| Compound | Symmetry | Case | Theory | Result |
|---|---|---|---|---|
| PbZnSnS₃ | P3m1 | cell parameters taken from PbCdSnS₃ | GGA-PBEsol | mean NN distance 2.687 Å; mean distance d_avg of the 6 nearest atoms from the Zn site 2.701 Å |
| Sr₄Au₂O | P2₁/m | cell parameters taken from Ba₄Au₂O | r²SCAN | mean NN distance 2.655 Å; average distance from the Sr site to its first coordination shell 2.402 Å |
| CoSb3Se3S5 | Cm | - | r²SCAN+rVV10 | mean NN distance 2.460 Å; cell length b 7.271 Å; mean distance d_avg of the 6 nearest atoms from the Co site 2.337 Å |
| Ti₃Ru₂Ir | I4/mmm | (001)-plane biaxial strain: +2.4%, cell clamped out of plane | r²SCAN | mean NN distance 2.700 Å; shortest Ti nearest-neighbour distance 2.696 Å; maximum distance from Ti to its first-shell neighbors 3.151 Å |